First-principles data

At the MS2 level, the (100) surface of InBi (indium bismuthide) (P4/nmm) (t_film = 14.9 Å) shows a density of states within about 0.2 eV of the Fermi level of 0.424 states/eV per atom.